Simulation summary

r²SCAN on r²SCAN+rVV10 geometries run on clean Si(100)-p(2×2) surface with asymmetric dimers, adsorbed product of the step SiMe3(NMe2) → SiMe3* + NMe2*, surface concentration Γ = 0.85 nm⁻² (remark: the product may have lower forms) finished: shift of the vacuum level by the adsorbate (relative to the adsorbate-free surface) = -0.74 eV
r²SCAN on r²SCAN+rVV10 geometries run on clean α-Al2O3(0001) surface, reacted Si2H6 (split into H5Si2 (on O) and H (on Al)), surface concentration Γ = 0.73 nm⁻² (remark: other products may be lower) finished: shift of the vacuum level by the adsorbate (relative to the adsorbate-free surface) = -0.13 eV
r²SCAN on r²SCAN+rVV10 geometries run on α-cristobalite SiO2(101) slab with single (Q3) silanols at a coverage of 4.9 nm⁻², intact adsorbed ZrI4, surface concentration Γ = 0.61 nm⁻² finished: shift of the vacuum level by the adsorbate (relative to the adsorbate-free surface) = 0.38 eV
r²SCAN on r²SCAN+rVV10 geometries run on amorphous HfO2 with 6.7 OH groups/nm², adsorbed product of the step O-HfCl3* + H2O → O-HfCl2(OH)* + HCl (earlier: HfCl4 binds at O-H and loses Cl as HCl), surface concentration Γ = 0.84 nm⁻² (remark: one small patch, and a learned potential made the glass; the product may have lower forms) finished: shift of the vacuum level by the adsorbate (relative to the adsorbate-free surface) = 1.10 eV